Computed values

Substitutional W on the Ga site in wurtzite GaN (P6$_3$mc) (charge +2, spin 1/2, about Cs symmetry, nucleus: Ga with 4 N at 1.92 to 2.01 Å, 3.23 Å from the atom with the most spin) was studied in PBEsol on HSE06 geometries (remark: the isotropic part lacks core polarization), where its isotropic hf interaction constant a of ⁶⁹Ga equals 169 MHz and its ⁶⁹Ga anisotropic hyperfine parameter b (A∥ = a + 2b) equals 7.23 MHz.